Crystal & Space group & Case & Method & Remark & Interstitial He–vacancy binding energy without zero-point correction (positive = attractive) [eV] & He–vacancy binding energy (relative to interstitial He, positive for attraction, with r2SCAN ZPE correction) [eV] \\
\hline
cubic zirconium nitride (ZrN) & Fm$\bar{3}$m & He at a vacancy trap on the N sublattice, He coordinated by 3 Zr and 3 N & PBEsol on rescaled r²SCAN geometries & not checked against measurements & 0.91 & 0.94 \\